Simulation summary

Ge<sub>3</sub>Si<sub>3</sub>N<sub>8</sub> in R-3m, No. 166 was studied in PET-OMat-S (machine-learned potential), where its softest optical mode frequency at q = 0 (negative if unstable) equals 144.5 1/cm. diamond cubic elemental tin (-1.6% [001] uniaxial strain) was studied in PET-OMAD-S (machine-learned potential), where its softest optical mode frequency at q = 0 (negative if unstable) equals 182.9 1/cm. ScInO<sub>3</sub> in P6<sub>3</sub>/mmc, No. 194 was studied in DFT-PBE, where its softest optical mode frequency at q = 0 (negative if unstable) equals 68.80 1/cm. SnZrSr<sub>2</sub>O<sub>6</sub> in Pmm2, No. 25 was studied in rigid-ion Morse (force field) (remark: doubtful), where its softest optical mode frequency at q = 0 (negative if unstable) equals 81.03 1/cm.